DFT results

bare (110)-oriented tungsten surface, surface W atom (bonded to 10 W, and to O and C of the adsorbate; 0.1 Å above the adsorbate-free surface's top heavy atom) beside intact adsorbed CO, surface coverage 0.88 nm⁻² | r2SCAN ΔSCF on r2SCAN+rVV10 geometries (remark: its lab check passed, but had no case like this) | Fermi-referenced W 4f7/2 XPS binding energy calibrated to a single measured peak: 31.41 eV | W 4f7/2 binding energy shift relative to the substrate peak: 0.02 eV | initial-state component of the W 4f7/2 binding energy shift with respect to the substrate line: 0.18 eV | W 4f7/2 final-state shift vs. the substrate line: -0.16 eV